With r2SCAN, we obtain for Zr5HgIn4 intermetallic (P4/mmm, No. 123) a resistivity times mean free path along worst axis of 30.5 ×10⁻¹⁶ Ω m².